Task: estimate the HSE06 hybrid DFT result for BAl4PSb4 (R3m).
Answer: E_form -0.11 eV per atom

Task: estimate the HSE06 hybrid DFT result for rock-salt indium(III) nitride (-0.8% biaxial strain in the (110) plane).
Answer: mass density 8.669 g/cm³, average nearest-neighbor distance ⟨dNN⟩ 2.301 angstrom, min. In–1NN distance 2.301 angstrom, longest center-to-vertex distance in the In coordination polyhedron 2.316 angstrom and lattice strain perpendicular to the (110) planes 0.504 %
In the lab, unstrained InN (wurtzite, P63mc) shows a density of 6810 kg/m³, or 6.81 g/cm³ (300 K).